crystal	case	method	remark	Hf 4f final-state shift, referenced to the mean peak position in the interior of the pristine amorphous HfO₂ [eV]
amorphous HfO2 on amorphous SiO2	Hf atom (bonded to 1 H at 1.96 Å and 6 O at 2.00 to 2.42 Å; bonded to the added H; 0.4 Å into the amorphous HfO2 from the interface) at interstitial H (charge -1; 0.9 Å into the amorphous SiO2 from the interface) in a stack	PBEsol ΔSCF on HSE06 geometries	atoms' shifts narrowly missed their lab check; one small model of the interface; the frozen core made Hf's shifts 21% too large in test molecules	0.05